Simulation summary

Crystal & Space group & Functional & Magnetic moment per atom [Bohr magnetons per atom] \\
\hline
B1 sodium chloride & - & r2SCAN & 0.00 \\
RuAs & Pnma & PBEsol & 0.00 \\
Na$_3$SCl & P6$_3$mc & r2SCAN+rVV10 & 0.00 \\
LiY2AgO4 & C2 & r2SCAN & 0.00 \\
LiSc$_4$Se$_5$ & I4/m & r2SCAN+rVV10 & 0.00 \\
Y2ZnGa2O7 & P63mc & r2SCAN & 0.00 \\
Ba$_2$PbO$_3$ & C2 & r2SCAN & 0.00 \\
TiSnO$_4$ & Pc & r2SCAN & 0.00 \\
KBa$_4$Sb$_3$O & I4/mcm & r2SCAN+rVV10 & 0.00 \\
Hg$_3$GeF$_6$ & R-3 & optB86b-vdW & 0.00 \\
In$_2$AlAsTe$_3$ & Pm & PBE & 0.00 \\
KCu$_3$Te$_2$ & P-1 & r2SCAN & 0.00 \\